Q: What does HSE06 give for wolframite-type magnesium tungsten oxide (space group P2/c, No. 13) ((001) biaxial strain, ε = -0.5%)?
A: The d_max from W to its first coordination shell is 2.120 Å and the strain along the (001) plane normal is 0.341 %.

Q: What does r2SCAN give for ordered W1.5Mo0.5Si (space group Fmm2, No. 42) (+1% uniaxial strain parallel to [100])?
A: The d_max from W to its first coordination shell is 3.172 Å and the avg. transverse strain ε_T is -0.276 %.

Task: estimate the r²SCAN+rVV10 result for ordered Mo0.25W0.75Te2 (space group Imm2, No. 44).
Answer: d_max from W to its first coordination shell 2.727 Å

Q: What does r2SCAN give for W2TaHfC4 (space group C2/m, No. 12) ((001) biaxial strain, ε = +0.8%)?
A: The d_max from W to its first coordination shell is 2.347 Å and the strain along the (001) plane normal is -0.459 %.

Task: estimate the r2SCAN result for Cu3Pt6WMo2 (space group Cmmm, No. 65) ((001) biaxial strain, ε = +2%).
Answer: d_max from W to its first coordination shell 2.830 Å and strain along the (001) plane normal -2.569 %

Task: estimate the r2SCAN result for Mo2W4Nb (space group Cm, No. 8) ((001) biaxial strain, ε = +3%).
Answer: d_max from W to its first coordination shell 3.305 Å and strain along the (001) plane normal -2.343 %

Task: estimate the r²SCAN+D3(BJ) result for VWTa2S8 (space group Imm2, No. 44) (at 1.5 gigapascals).
Answer: d_max from W to its first coordination shell 2.408 Å and relative change in volume ΔV/V_0 -2.871 %

Q: What does r2SCAN give for Pt3IrW4 (space group Fmm2, No. 42) (-0.8% uniaxial strain parallel to [010])?
A: The d_max from W to its first coordination shell is 2.852 Å and the avg. transverse strain ε_T is 0.200 %.